transition-state theory on rev-vdW-DF2//r2SCAN+rVV10 (no better than guessing on published processes) run on bare W(110) versus amorphous Si3N4 with surface densities of 4.3 nm⁻² NH2 and 4.3 nm⁻² NH, initial uptake of bis(cyclopentadienyl)dihydridomolybdenum after the inhibitor aniline (100 Pa; a layer with a one-molecule gap in each cell wherever it stays), P_prec = 10 Pa (remark: this method missed its lab check on sticking probabilities; first steps on ideal surfaces, not a film's selectivity; one patch of a glass that a learned potential made; the slab has a lower form; this approach missed its lab check on selectivity; uptake on W(110) may be too high) finished: log10[uptake rate on W(110) / uptake rate on Si3N4] at 150 °C = 21.3, log10[uptake rate on W(110) / uptake rate on Si3N4] at 250 °C = 18.3, log10[uptake rate on W(110) / uptake rate on Si3N4] at 350 °C = 16.2